According to HSE06, trigonal Rb<sub>2</sub>NaMnH<sub>6</sub> (11-20) in P-3m1 (8.9 Å film) has an ionization potential of 3.23 eV.
At the HSE06 level, rhombohedral ordered In<sub>0.4</sub>Al<sub>0.6</sub>P<sub>0.8</sub>Sb<sub>0.2</sub> (11-20) in R3m (6.1 Å film) shows an ionization potential of 5.49 eV.
According to HLE16, trigonal Sr<sub>2</sub>CaO<sub>3</sub> (10-10) in P-3m1 (6.1 Å film) has an ionization potential of 4.04 eV.
According to r2SCAN, the (001) surface of BaMgO2 in Pnma (12.0 Å film) has an ionization potential of 4.89 eV.
According to LDA, trigonal ordered Mg<sub>0.25</sub>Zn<sub>0.75</sub>S<sub>0.75</sub>Se<sub>0.25</sub> (11-20) in P3m1 (7.8 Å film) has an ionization potential of 6.31 eV.
At the HSE06 level, the (110) surface of Pb4GeTe5 in I4 (21.3 Å film) shows an ionization potential of 4.70 eV.
At the r2SCAN level, the (110) surface of ScCuSSe in C2/m (10.7 Å film) shows an ionization potential of 5.48 eV.
At the LDA level, monoclinic YAgS<sub>2</sub> (100) in P2/m (19.4 Å film) shows an ionization potential of 5.29 eV.